DFT results

crystal; case; method; remark; principal component of A(¹⁷⁷Hf) with the smallest absolute value [MHz]; intermediate-magnitude principal value of the ¹⁷⁷Hf hyperfine tensor [MHz]; principal component of A(¹⁷⁷Hf) with the largest absolute value [MHz]
monoclinic HfO2; Mo incorporated on the Hf sublattice (Mo_Hf), charge -2, spin 1, about C1 symmetry, nucleus: Hf with 7 O at 1.99 to 2.28 Å, 3.93 Å from the atom with the most spin; hybrid DFT (HSE06); "hardly checked against measurements for such a metal; this charge is never the stable one; the isotropic part lacks core polarization"; 4.23; 4.49; 5.27